Al(C2H5)F adsorbed on Al-terminated Al3Ta(110) | rev-vdW-DF2 | r(Al–F) within the adsorbate: 1.87 Å
Al(CH3)3F/W(110) | rev-vdW-DF2 (remark: a pose with a barely broken bond is lower; some starts fell apart, so it may be short-lived) | r(Al–F) within the adsorbate: 1.79 Å